When MgZr3O (Pm-3m) is calculated with r2SCAN, the V/N is 18 Å³ per atom.